Computed values

According to r²SCAN+U, U2ClF6 [C2/m] has an average U Bader charge of 2.66 e, an average Cl Bader charge of -0.66 e and an average F Bader charge of -0.78 e.
According to r²SCAN+rVV10, Cs3CuTeS9 [Cmce] has an average Cs Bader charge of 0.82 e, an average Cu Bader charge of 0.50 e, an average Te Bader charge of 1.09 e and an average S Bader charge of -0.45 e.
At the r²SCAN+U+rVV10 level, rhombohedral cadmium manganese chloride (CdMnCl6) [R-3m, rhombohedral] shows an average Cd Bader charge of 1.23 e, an average Mn Bader charge of 1.66 e and an average Cl Bader charge of -0.48 e.
At the r²SCAN+U level, monoclinic CaO12P4V [C2/c, monoclinic] shows an average Ca Bader charge of 1.68 e, an average V Bader charge of 1.62 e, an average P Bader charge of 3.89 e and an average O Bader charge of -1.57 e.
According to r2SCAN, monoclinic Ag4Zn5Ga2 intermetallic [P2/m, monoclinic] has an average Ag Bader charge of -0.21 e, an average Zn Bader charge of 0.16 e and an average Ga Bader charge of 0.01 e.
According to r²SCAN+U, monoclinic magnesium cobalt fluoride (MgCoF5) [P21/c, monoclinic] has an average Mg Bader charge of 1.81 e, an average Co Bader charge of 2.03 e and an average F Bader charge of -0.77 e.
According to r2SCAN, orthorhombic V2Ga intermetallic [Cmcm, orthorhombic] has an average V Bader charge of 0.41 e and an average Ga Bader charge of -0.82 e.
According to r²SCAN+rVV10, PrHoSe3 [Cmcm] has an average Pr Bader charge of 1.89 e, an average Ho Bader charge of 1.88 e and an average Se Bader charge of -1.26 e.
At the r²SCAN+U level, cubic strontium chromium rhenium oxide (Sr2CrReO6) [Fm-3m, cubic] shows an average Sr Bader charge of 1.63 e, an average Cr Bader charge of 1.90 e, an average Re Bader charge of 2.53 e and an average O Bader charge of -1.28 e.
According to r²SCAN+rVV10, monoclinic Cu(C4H4N2)(SCN) [P21, monoclinic] has an average Cu Bader charge of 0.72 e, an average C Bader charge of 0.31 e, an average N Bader charge of -0.95 e, an average H Bader charge of 0.11 e and an average S Bader charge of 0.13 e.
According to r2SCAN, CaY2Au4In [R-3m] has an average Ca Bader charge of 1.38 e, an average Y Bader charge of 1.78 e, an average Au Bader charge of -1.30 e and an average In Bader charge of 0.26 e.
According to r2SCAN, tetragonal ruthenium iridium oxide (RuIrO4) [I41md, tetragonal] has an average Ru Bader charge of 1.86 e, an average Ir Bader charge of 1.88 e and an average O Bader charge of -0.93 e.
At the r2SCAN level, Ti6WRh5 [Cmmm] shows an average Ti Bader charge of 1.41 e, an average W Bader charge of -1.15 e and an average Rh Bader charge of -1.46 e.
At the r2SCAN level, tetragonal cesium gold fluoride (Cs5Au4F) [I4, tetragonal] shows an average Cs Bader charge of 0.80 e, an average Au Bader charge of -0.78 e and an average F Bader charge of -0.89 e.
According to r2SCAN, monoclinic calcium magnesium silicide (CaMgSi) [P21/m, monoclinic] has an average Ca Bader charge of 1.35 e, an average Mg Bader charge of 1.47 e and an average Si Bader charge of -2.82 e.
At the r2SCAN level, monoclinic lithium actinium magnesium selenide (LiAcMgSe3) [P21/m, monoclinic] shows an average Li Bader charge of 0.87 e, an average Mg Bader charge of 1.68 e, an average Ac Bader charge of 2.02 e and an average Se Bader charge of -1.52 e.
According to r²SCAN+rVV10, tetragonal rubidium calcium chloride (Rb3Ca2Cl7) [I4/mmm, tetragonal] has an average Rb Bader charge of 0.89 e, an average Ca Bader charge of 1.58 e and an average Cl Bader charge of -0.83 e.
At the r2SCAN level, tetragonal Dy4O7S3Si2 [I41/amd, tetragonal] shows an average Dy Bader charge of 2.15 e, an average Si Bader charge of 3.32 e, an average O Bader charge of -1.61 e and an average S Bader charge of -1.32 e.
At the r²SCAN+rVV10 level, TcCl3 [R-3m] shows an average Tc Bader charge of 1.25 e and an average Cl Bader charge of -0.42 e.
At the r2SCAN level, MgSn4 [P21/c] shows an average Mg Bader charge of 1.47 e and an average Sn Bader charge of -0.37 e.
According to r2SCAN, Ti2VSn [Ama2] has an average Ti Bader charge of 0.77 e, an average V Bader charge of 0.07 e and an average Sn Bader charge of -1.61 e.
At the r²SCAN+rVV10 level, triclinic C16H22CdN4O8 [P-1, triclinic] shows an average N Bader charge of -1.09 e, an average H Bader charge of 0.29 e, an average Cd Bader charge of 1.38 e, an average C Bader charge of 0.42 e and an average O Bader charge of -1.27 e.
According to r2SCAN, Ta3Nb3Au [P-1] has an average Ta Bader charge of 0.26 e, an average Nb Bader charge of 0.23 e and an average Au Bader charge of -1.48 e.
At the r2SCAN level, hexagonal scandium cobalt aluminum germanide (Sc3CoAl3Ge2) [P-62m, hexagonal] shows an average Sc Bader charge of 1.50 e, an average Co Bader charge of -3.44 e, an average Al Bader charge of 1.26 e and an average Ge Bader charge of -2.42 e.
According to r2SCAN, hexagonal Nb2Ni3Cu intermetallic [P63/mmc, hexagonal] has an average Nb Bader charge of 0.94 e, an average Ni Bader charge of -0.50 e and an average Cu Bader charge of -0.39 e.
According to r²SCAN+rVV10, monoclinic sodium gold bromide (NaAuBr4) [P21/c, monoclinic] has an average Na Bader charge of 0.87 e, an average Au Bader charge of 0.53 e and an average Br Bader charge of -0.35 e.
According to r2SCAN, cubic CaAgAu4 intermetallic [F-43m, cubic] has an average Ca Bader charge of 1.48 e, an average Ag Bader charge of 0.03 e and an average Au Bader charge of -0.38 e.
At the r²SCAN+U+rVV10 level, trigonal cobalt palladium oxide (CoPd2O6) [P-31m, trigonal] shows an average Co Bader charge of 1.65 e, an average Pd Bader charge of 1.50 e and an average O Bader charge of -0.78 e.
At the r2SCAN level, alpha-cuprous aluminum tetrachloride shows an average Cu Bader charge of 0.66 e, an average Al Bader charge of 2.45 e and an average Cl Bader charge of -0.78 e.
According to r2SCAN, cubic Ba2GaSn6 intermetallic [Fm-3m, cubic] has an average Ba Bader charge of 1.20 e, an average Ga Bader charge of 0.06 e and an average Sn Bader charge of -0.41 e.
At the r2SCAN level, La2YNi2 [Cmmm] shows an average La Bader charge of 0.99 e, an average Y Bader charge of 0.35 e and an average Ni Bader charge of -1.17 e.
According to r2SCAN, olivine-type Mg2Se4Si has an average Mg Bader charge of 1.68 e, an average Si Bader charge of 2.24 e and an average Se Bader charge of -1.40 e.